First-principles data

When 2H-MoTe2 (P63/mmc) is calculated with optB86b-vdW, the magnetic moment is 0.00 μB/atom. We ran RPBE on the beryllium gallium oxide BeGa2O4 (No. 11) (compare: mixture) and found that its volume in RPBE is 11.95 Å³ per atom and its formation energy in RPBE is -1.913 eV per atom. When wurtzite aluminium antimonide (temperature: 300) is calculated with r²SCAN, the lattice thermal conductivity in its best direction at 300 K by the Boltzmann equation in r2SCAN is 51.35 W/(m K), the mean lattice thermal conductivity with one isotope of each element at 300 K by the Boltzmann equation in r2SCAN is 52.92 W/(m K), the share of the heat-carrying phonons' scattering that is by four-phonon collisions at 300 K by the Boltzmann equation in r2SCAN is 24.5 %, the free path beyond which half of the heat is carried at 300 K by the Boltzmann equation in r2SCAN is 281.7 nm, the lattice thermal conductivity along a at 300 K by the Boltzmann equation in r2SCAN is 51.35 W/(m K) and the lattice thermal conductivity along b at 300 K by the Boltzmann equation in r2SCAN is 51.35 W/(m K). As measured, AlSb (zincblende, F-43m) has a thermal conductivity of 57 W/(m K) (298 K). When the lithium lutetium magnesium phosphide Li4LuMgP3 (No. 160) is calculated with HSE06, the least vertical distance from the electrons' band to the next, near its edge, in HSE06, up to 5 eV is 1.13 eV and the limited density-of-states mass of the electrons in HSE06 is 1.69 mₑ. When ZnB4N4 (No. 164) is calculated with r2SCAN+rVV10, the magnetic moment is 0.00 μB/atom. We ran Boltzmann equation in r2SCAN+rVV10 on Cd2SbI (I-42d) (temperature: 300) and found that its mean width of the phonons, as a share of their frequency, at 300 K by the Boltzmann equation in r2SCAN is 8.00 %. When RhNi3KCs2Te6 (No. 166) is calculated with r2SCAN+rVV10, the calculated least direct gap is 0.41 eV. When LiMgSn intermetallic (No. 216) is calculated with r2SCAN, from the optical spectrum, the plasma energy of the free electrons is 5.70 eV. We ran r²SCAN on the silver zinc gallium telluride AgZn2GaTe4 (No. 121) and found that its formation energy is -0.45 eV/atom. We ran r²SCAN on alpha-Ga4GeO8 and found that its density is 5.65 g/cm³, its energy above competing phases is 1 meV/atom and its cohesive energy is 4.94 eV/atom. We ran r2SCAN+rVV10 on the (111) surface of NF3 (P213) and found that its surface energy is 0.06 J/m2. When the (0001) surface of strontium silver arsenide SrAgAs (No. 194) is calculated with r2SCAN+rVV10, the surface energy is 1.06 J/m2. We ran r2SCAN+U on silver orthovanadate (No. 218) and found that its magnetic moment is 0.00 μB/atom. We ran r2SCAN+rVV10 on a ScSbTe3(1 1 -1) slab (No. 15) and found that its ionization potential is 5.38 eV. We ran r²SCAN on Pt4AgIn5 (P3m1) and found that its formation energy is -0.50 eV/atom. When MgTiRuSn (F-43m) is calculated with r²SCAN, the bulk modulus is 144 GPa. When TcBaSi3O9 (No. 188) is calculated with the spin-polarised Bethe-Salpeter equation (on G0W0's levels from HSE06), the energy of the lowest d-d exciton by the Bethe-Salpeter equation is 3.45 eV. We ran r²SCAN on NaAlO2 (Pbca) and found that its bulk modulus is 80 GPa. We ran HSE06 on ZnGe2Se (No. 160) and found that its calculated band gap is 1.09 eV. We ran r²SCAN on calcium metavanadate (No. 12) and found that its scattering efficiency of the strongest Raman line between 120 and 400 cm⁻¹ is 534.9 10⁻⁹ per cm and steradian and its scattering efficiency of all the Raman lines between 120 and 400 cm⁻¹, longitudinal ones aside is 1258.6 10⁻⁹ per cm and steradian. When the (10-1) surface of Tm5S7 (C2/m) is calculated with r2SCAN+rVV10, the work function is 3.74 eV. We ran GGA-PBEsol on Cr2SiB2 (No. 65) and found that its resistivity at 300 K is 15.2 μΩ cm. We ran r²SCAN on the (1 1 1) surface of tantalum copper silicide TaCuSi (No. 129) and found that its surface energy is 1.88 J/m2. When the iron iridium oxide FeIr3O6 (No. 146) is calculated with r2SCAN+U, the volume is 10.8 Å³/atom.